With DFT-HSE06, we obtain for YSc7V8O32 (I-42m) an energy of formation of -3.02 eV/atom.
With DFT-r2SCAN, we obtain for monoclinic Ba3HfO6 (P2/m) an energy of formation of -2.96 eV/atom.
Calculations on monoclinic HfGa3YCa2Si2O14 (C2) with DFT-HSE06 yield an energy of formation of -2.88 eV/atom.
With r2SCAN+rVV10, we obtain for CdIn10GeTe12Se6 (P1) an energy of formation of -0.44 eV/atom.
Calculations on orthorhombic NbCd2SbO7 (Imma) with DFT-r2SCAN yield an energy of formation of -1.93 eV/atom.
Calculations on tetragonal AlMg2CuTe4 (I-4) with HSE06+D3 yield an energy of formation of -0.67 eV/atom.
With DFT-r2SCAN, we obtain for hexagonal Fe3Sb (P63/mmc) an energy of formation of 0.08 eV/atom.
Calculations on cubic Ni6Sc2B (Fm-3m) with DFT-r2SCAN yield an energy of formation of -0.49 eV/atom.
With DFT-r2SCAN, we obtain for rhombohedral Cu3Pt4 (R-3m) an energy of formation of -0.16 eV/atom.
Calculations on orthorhombic AlCo5Zr4Y8 (Immm) with DFT-r2SCAN yield an energy of formation of -0.14 eV/atom.
Calculations on monoclinic BiAlAgY4Ca (P21/m) with DFT-r2SCAN yield an energy of formation of -0.47 eV/atom.
With DFT-r2SCAN, we obtain for monoclinic ordered Mg0.2Zn0.8S (P21) an energy of formation of -1.08 eV/atom.